First-principles data

compound & space group & system & theory & remark & surface energy [J/m²] & experiment \\
\hline
anatase TiO2 & I41/amd & (110) surface, 12.0 Å film & RPBE & doubtful: it includes the strain energy of another functional's geometry & 0.85 & TiO2 (anatase, I41/amd): mean surface energy 0.74 J/m² (anhydrous surface) \\
(0001) CrSi2-type tantalum digermanide surface & - & d$_{slab}$ = 4.5 Å & PBEsol & - & 1.81 & - \\
(110) B3 aluminum arsenide surface & - & d$_{slab}$ = 10.1 Å & r²SCAN & doubtful: it includes the strain energy of another functional's geometry & 0.87 & - \\
LuTaO4 & Pc & (010) surface, 15.1 Å film & PET-MAD-S 1.6 (machine-learned potential) & - & 1.05 & - \\
(111) fluorite-type Al$_{2}$Cu surface & Fm-3m & d$_{slab}$ = 13.2 Å & MACE-MPA-0 (machine-learned potential) & - & 1.14 & - \\
(100) scandium niobate surface & Pmn2$_{1}$ & d$_{slab}$ = 5.1 Å & PET-OMAD-S+D3(BJ) (machine-learned potential) & - & 1.29 & - \\
(101) L10 PdPt surface & - & d$_{slab}$ = 9.0 Å & PBE & doubtful: it includes the strain energy of another functional's geometry & 1.33 & - \\
(11-20) O3-type sodium chromium disulfide surface & - & d$_{slab}$ = 3.5 Å & r2SCAN+rVV10 & doubtful: it includes the strain energy of another functional's geometry & 0.80 & - \\